DFT results

formula; symmetry; case; method; remark; result
Ti3MoCo4; R-3m; -; PBEsol; -; volume 12.8 Å³/atom
MoP2; C2/m; -; MACE-MPA-0 (machine-learned potential); without LO-TO splitting; top optical phonon 332 cm-1
Zr4VB3N2; R-3m; with the lattice vectors of Zr4VC3N2; PBEsol; -; density of states within about 0.2 eV of the Fermi level 0.298 states/eV per atom
Ca3CdZn2N2As2; Pm; -; HSEsol; -; "computed smallest direct gap 0.678 eV; median energy of the optical transitions 4.090 eV"
Cu3AgPd5; I-4m2; -; PET-OMAD-S (machine-learned potential); -; bulk modulus 136 GPa
Mg2SnS4; Cmc2_1; -; HSE06; -; energy of formation -0.99 eV/atom
NaLi2CrO4; I-42m; -; MN15-L; -; net moment 0.12 μB/atom
Ga2AsSb; Fdd2; ordered, space group I-4; PBEsol; -; energy relative to the I-42d order 0.000 meV/atom
CsMgBiCl6; P312; at 3 GPa; PBEsol; -; median energy of the optical transitions 8.120 eV
C4H6; C2/m; -1.5% biaxial strain in the (001) plane; r2SCAN+D3(BJ); doubtful; mean electron mass 0.66 m_e
Sc6Zn6SnSi2; C2/m; -; vdW-DF-cx; -; density of states within about 0.4 eV of the Fermi level 0.691 states/eV per atom
Hf3Zr3PtSb2; P-62m; under biaxial strain of +0.5% in the (11-20) plane; r2SCAN; -; "density of states within about 0.2 eV of the Fermi level 0.573 states/eV per atom; energy relative to the unstrained cell 0.767 meV/atom; mean in-plane stress, positive in tension 1.113 GPa"
PdS2Br6; P-1; -; optB88-vdW; doubtful; mean electron mass 0.62 m_e
CoPt2Pd3; R32; -; r2SCAN; -; net moment 0.68 μB/atom
Nb3TiN3; Immm; -; SevenNet-l3i5 (machine-learned potential); -; bulk modulus 255 GPa
Ba2SrV3O9; P1; -; PBE+U; -; energy of formation -2.90 eV/atom
BeAg2SiTe3S; P1; -; r2SCAN; doubtful; mean electron mass 0.34 m_e
CrWB8; Pmn21; at 8 GPa; SG4; -; density of states within about 0.4 eV of the Fermi level 0.115 states/eV per atom
ZrTi3Se8; R-3m; -; HSE06+D3(BJ); -; lowest optical phonon at the zone centre (negative if imaginary) -123.9 cm⁻¹
Y3CoZn2; P4/mmm; at 1 GPa; PBEsol+SOC; -; net moment 0.06 μB/atom
Hf2VSn; P4/mmm; -; PBEsol; -; "lowest optical phonon at the zone centre (negative if imaginary) 97.96 cm⁻¹; reflectance at 589 nm 49.16 %; refractive index at 589 nm 3.954; extinction coefficient at 589 nm 2.563; refractive index at 193 nm 1.203; extinction coefficient at 193 nm 2.420"
Zr2NbW8; C2/m; at 6 GPa; PBEsol; -; density of states within about 0.4 eV of the Fermi level 0.602 states/eV per atom
NbAu; P4/mmm; -1% biaxial strain in the (001) plane; HSE06; -; computed band gap 0.00 eV
LaNb2Si2C; P4/mmm; -; PBEsol; -; energy of formation -0.66 eV/atom